DFT results

* CoAg (R-3m), Mn atom occupying a Co lattice site, 1 in 16: r2SCAN (remark: doubtful: it includes the strain energy of another functional's geometry) substitution energy E_sub -0.84 eV
* In6GaTe4Se3 (Cm), Cl atom occupying a Se lattice site (site 3 of 3), 1 in 9: HSE06 substitution energy E_sub -0.22 eV
* V2CuGa (P21/m), (010) surface, 4.7 Å film: LDA (remark: doubtful: it includes the strain energy of another functional's geometry) surface energy σ 2.27 J/m²
* CaPdAgZn (R3m): r2SCAN cell parameter a 4.430 Å, lattice parameter c 14.65 Å, crystal density 6.401 g/cc, average nearest-neighbour interatomic distance 2.709 Å, min. internuclear distance 2.573 Å
* LaRhSn3 (I4mm), (100)-oriented surface, 9.5 Å film: HSE06 (remark: doubtful: it includes the strain energy of another functional's geometry) surface energy σ 0.83 J/m²
* RbAg3CdC6N6 (P312), neutral Cd-on-Ag antisite, 34-atom cell, from the pure elements: r2SCAN formation energy E_f 0.85 eV
* HfCoNi4 (F-43m), neutral Co vacancy, 24-atom cell: r2SCAN density of states N(E) averaged over approximately E_F ± 0.4 eV 0.811 states/eV per atom, spin polarization ratio near the Fermi energy -34.61 %, total spin moment per cell 8.71 μB, largest local spin magnetic moment μ_spin 1.777 μB
* In4Ga2AlP7 (R3m), neutral vacancy on the In sublattice (site 4 of 4), 42-atom cell, from the pure elements: PBEsol (remark: doubtful) formation energy E_f 3.84 eV
* Ta2AgF12 (P-1), O atom occupying a F lattice site (site 4 of 6), 1 in 24: r2SCAN+D3(BJ)-ATM substitution energy E_sub 2.85 eV
* Si3CGe2 (P3m1), (11-20)-oriented surface, 5.5 Å film: PBEsol surface energy σ 0.80 J/m²
* KRuTeO6 (P312): HSE06 (remark: not the ground state) cell parameter a 5.171 Å, lattice parameter c 6.045 Å, crystal density 4.314 g/cc, average nearest-neighbour interatomic distance 2.026 Å, min. internuclear distance 1.931 Å
* GeSiCSn (Pm): LDA density of states N(E) averaged over approximately E_F ± 0.4 eV 0.156 states/eV per atom
* La2Ni3IrGe4 (P4mm): r2SCAN+rVV10 density of states N(E) averaged over approximately E_F ± 0.4 eV 0.632 states/eV per atom
* Rh3Ni (Pmmm), (110) surface, 6.5 Å film: PET-OMat-S (machine-learned potential) surface energy σ 1.96 J/m²
* La2NBi (P4/nmm), (100)-oriented surface, 7.2 Å film: PBEsol surface energy σ 0.96 J/m²
* Co2Pd4Ni5 (C2/m): r2SCAN cell parameter a 13.09 Å, b 3.690 Å, lattice parameter c 5.838 Å, crystal density 10.26 g/cc, average nearest-neighbour interatomic distance 2.484 Å, β (conventional cell) 105.9 degrees
* KHBrI (Pm), neutral native K interstitial, 48-atom cell, from the pure elements: PBEsol formation energy E_f 0.29 eV
* NaAlPH (Cmc21): PET-MAD-S 1.6+D3(BJ) (machine-learned potential) V/N 16.9 Å3/atom
* Zr3Ti3C2N4 (Pmm2): HSE06 density of states N(E) averaged over approximately E_F ± 0.4 eV 0.255 states/eV per atom
* Ag2Cr2SnS6 (C2/m), (010)-oriented surface, 10.7 Å film: HSE06 computed band-gap energy 1.99 eV
* AuCu2Zn (Pmmm): PBEsol V/N 13.3 Å3/atom
* LaAu2Ag2 (I4/mmm), (101) surface, 11.5 Å film: r2SCAN+SOC surface energy σ 1.09 J/m²
* La2Ni4GaSi3 (P-4m2), neutral Ga-on-Si antisite (4-fold site), 30-atom cell: HSE06 density of states N(E) averaged over approximately E_F ± 0.4 eV 0.541 states/eV per atom
* MgNiF5 (C2/c): GW (G0W0@r2SCAN) (remark: not the ground state) computed energy separation between the highest filled and lowest empty states 3.513 eV
* Hf4AgPd3Cu4 (I4mm): PBEsol polycrystalline P-wave velocity 4.381 km/s, transverse acoustic velocity v_T in polycrystalline form 2.104 km/s, Debye temperature derived from elastic moduli 280.8 K
* Ir2Rh (Immm): r2SCAN+rVV10 density of states N(E) averaged over approximately E_F ± 0.4 eV 0.982 states/eV per atom
* Ba3CaMg (Cmcm), (001)-oriented surface, 12.5 Å film: PET-MAD-S 1.6 (machine-learned potential) surface energy σ 0.34 J/m²
* MgSc3O (Pm-3m), neutral Sc vacancy, 40-atom cell, from the pure elements: LDA (remark: doubtful: it includes the strain energy of another functional's geometry) formation energy E_f 2.20 eV
* Pd3Ag (P63/mmc): PBEsol V/N 15.0 Å3/atom
* Na3Ba3AsSb2 (P-62m): HSE06 computed band-gap energy 1.26 eV
* TiNb2Ru3 (P4/mmm), (110)-oriented surface, 8.6 Å film: PET-OMat-S (machine-learned potential) surface energy σ 2.22 J/m²
* YScO3 (R3), neutral O vacancy (site 1 of 2), 30-atom cell: HSE06 average outward relaxation of the first-neighbor shell around the defect 0.036 Å, greatest distance moved by any host atom 0.072 Å